crystal  symmetry  functional  volume [Å³/atom]
C14H13N3O7  P-1  r2SCAN+rVV10  9.2
LaAuGe3  I4mm  r2SCAN  21.3
Ge3Br5F  Cm  r2SCAN+rVV10  30.5
Zr4CuAl  I422  r2SCAN  19.9
PrScSi  I4/mmm  r2SCAN  24.9
Sm3TbO6  R-3  r2SCAN  16.1
TiPd2Zn3  P4mm  r2SCAN  14.5
InSnVBr6  P312  r2SCAN+U+rVV10  32.3
La3Ag4Al2  C2/m  r2SCAN  24.5
SrMgTe2  R-3m  r2SCAN+rVV10  31.2
Sr4AuGa  P4/mmm  r2SCAN+rVV10  36.1
MgHf5Co6  Immm  r2SCAN  15.5
Y3Rh4As4  Immm  r2SCAN  17.9
Rb2Ga3  I4/mmm  r2SCAN  29.5
CaIn3Sn2  Cmmm  r2SCAN  26.7
NdFeGe2  P-1  r2SCAN  19.4
SrAg3Rh4O12  Im-3  r2SCAN  11.0
BaCaRh4  F-43m  r2SCAN  19.0
La3Zn9Ga2  Immm  r2SCAN  19.6
C14H21NO2S  P1  r2SCAN+rVV10  8.7
Pt8In2P  P4/mmm  r2SCAN  15.9
CaMg2Sn2  I4/mmm  r2SCAN  26.9
Zr3Cu4Ge4  Immm  r2SCAN  15.7
Mg2ScSe3  C2/m  r2SCAN  20.9